Simulation summary

LiMnSb (P4/nmm), neutral Li-on-Mn antisite (LiMn), 24-site supercell, all Δμ = 0 relative to the elemental phases by HSE06 (remark: doubtful: it includes the strain energy of another functional's geometry) => formation energy 0.24 eV
MnSn4Te5 (I4), neutral Te monovacancy (VTe) (next to 2 Mn and 4 Sn), 30-site supercell, all Δμ = 0 relative to the elemental phases by PBEsol (remark: not the ground state) => formation energy 2.08 eV
Ag4Al3 (R3m), neutral native Ag interstitial (Ag_{i}), supercell size: 28 atoms, chemical potential limit: Al-rich by LDA (remark: doubtful: it includes the strain energy of another functional's geometry) => formation energy 2.81 eV
Ta3Cr5N4 (P4mm), neutral Ta monovacancy (VTa) (site 2 of 3), 48-site supercell, all Δμ = 0 relative to the elemental phases by r2SCAN (remark: doubtful: the cells may be in different spin or electronic states, so their differences needn't come from the stated change) => formation energy 4.11 eV
Sr2CuZn2Sb3 (P63/mmc), neutral Zn-on-Cu antisite (ZnCu), 48-site supercell, all Δμ = 0 relative to the elemental phases by PBEsol => formation energy 0.41 eV
NaIn2GaF6 (Fm-3m), neutral Ga-on-Na antisite (GaNa), 40-site supercell, all Δμ = 0 relative to the elemental phases by r2SCAN+SOC => formation energy 3.81 eV
In4AsSb3 (I-42m), neutral Sb-on-As antisite, 32-atom cell, from the pure elements by HSE06 (remark: doubtful: it includes the strain energy of another functional's geometry) => formation energy 0.23 eV
Mo3VS3Te5 (P1), neutral Te monovacancy (v_{Te}) (site 4 of 5), 24-site supercell, all Δμ = 0 relative to the elemental phases by rMS-RPBEl (remark: doubtful: it includes the strain energy of another functional's geometry) => formation energy 1.78 eV
TaNiSi (Pnma), neutral Si-on-Ni antisite (SiNi), 24-site supercell, all Δμ = 0 relative to the elemental phases by PET-OMat-S (machine-learned potential) => formation energy 1.27 eV
Cd5Zn2S4Se3 (R3m), neutral Cd monovacancy (VCd) (site 5 of 5), 42-site supercell, all Δμ = 0 relative to the elemental phases by optB88-vdW (remark: doubtful: it includes the strain energy of another functional's geometry) => formation energy 2.33 eV
MgIn2SnO6 (R3), neutral Mg-on-Sn antisite, 40-atom cell, from the pure elements by LDA (remark: doubtful: it includes the strain energy of another functional's geometry) => formation energy 2.49 eV
Zr2PtGa3 (P63/mmc), neutral Zr monovacancy (VZr), 36-site supercell, all Δμ = 0 relative to the elemental phases by PBEsol => formation energy 2.25 eV
Sr3Ag2In9 (C2/m), neutral In interstitial, 28-atom cell, from the pure elements by r2SCAN+D3(BJ) => formation energy 1.56 eV
Ba3Ti2SnO9 (P-3m1), neutral native O interstitial (O_{i}), 30-site supercell, all Δμ = 0 relative to the elemental phases by HSE06 (remark: doubtful: it includes the strain energy of another functional's geometry) => formation energy 1.89 eV
Sr4Pt3Ga (Pmm2), neutral Sr vacancy (next to 2 Ga and 5 Pt), 32-atom cell, from the pure elements by r2SCAN => formation energy 2.02 eV
CoPtNi6 (P-6m2), neutral H at an interstitial site (H_{i}), 24-site supercell, all Δμ = 0 relative to the elemental phases by rMS-RPBEl (remark: doubtful: it includes the strain energy of another functional's geometry) => formation energy 0.29 eV
ordered ZrPdCuGa0.5Al0.5 (P-4m2), neutral Ga-on-Al antisite (GaAl), 32-site supercell, all Δμ = 0 relative to the elemental phases by r2SCAN => formation energy 0.27 eV
GaAl6P2As5 (R3m), neutral As monovacancy (VAs) (site 3 of 5), 42-site supercell, all Δμ = 0 relative to the elemental phases by PBEsol => formation energy 3.76 eV
Ca2NbPt3Ge4 (P-4m2), neutral Ge monovacancy (VGe) (site 1 of 3), 30-site supercell, all Δμ = 0 relative to the elemental phases by PBEsol => formation energy 1.18 eV
Ge3As2P (C2/m), neutral Li interstitial, 36-atom cell, from the pure elements by r2SCAN (remark: doubtful: it includes the strain energy of another functional's geometry) => formation energy -0.29 eV
SbBrCl3 (P1), neutral Br monovacancy (VBr) (site 1 of 2), 30-site supercell, all Δμ = 0 relative to the elemental phases by LDA (remark: doubtful: it includes the strain energy of another functional's geometry) => formation energy 1.00 eV
RhPd3 (Pm-3m), neutral H at an interstitial site (H_{i}), supercell size: 32 atoms, chemical potential limit: Pd-rich by r2SCAN+SOC => formation energy 0.02 eV
Cs2Ag2ZrS3Se (P1), neutral Zr-on-Ag antisite (ZrAg) (site 2 of 2), 36-site supercell, all Δμ = 0 relative to the elemental phases by r2SCAN => formation energy -0.16 eV
MnI4 (P-1), neutral Mn interstitial, 30-atom cell, Mn-rich by SOGGA11 (remark: doubtful: it includes the strain energy of another functional's geometry) => formation energy -2.02 eV
ZrNbO4 (C2/m), neutral Zr-on-Nb antisite (ZrNb), 36-site supercell, all Δμ = 0 relative to the elemental phases by PET-OMAD-S (machine-learned potential) => formation energy -2.41 eV
BaPdSn (P213), neutral Pd monovacancy (VPd), 24-site supercell, all Δμ = 0 relative to the elemental phases by r2SCAN+SOC (remark: doubtful: it includes the strain energy of another functional's geometry) => formation energy 1.43 eV
HfPdNiAl (P-6m2), neutral Al-on-Pd antisite (AlPd), 32-site supercell, all Δμ = 0 relative to the elemental phases by PBEsol => formation energy 0.85 eV
Rh2NiGa3 (P4/mmm), neutral Rh-on-Ni antisite (RhNi), 24-site supercell, all Δμ = 0 relative to the elemental phases by r2SCAN => formation energy -0.60 eV
Hf2CrN3 (Immm), neutral B interstitial, 30-atom cell, from the pure elements by HSE06 (remark: doubtful: it includes the strain energy of another functional's geometry) => formation energy 5.10 eV
Sr2Bi2O2Te3 (C2/m), neutral Te vacancy (4-fold site), 27-atom cell, from the pure elements by r2SCAN => formation energy 1.88 eV
Ca4PdAu2Ag (R-3m), neutral Au monovacancy (VAu), 32-site supercell, all Δμ = 0 relative to the elemental phases by PBEsol => formation energy 1.51 eV
La2Y3ScTe6 (P-1), neutral Sc-on-Y antisite (ScY) (site 1 of 2), 36-site supercell, all Δμ = 0 relative to the elemental phases by PBEsol => formation energy 0.62 eV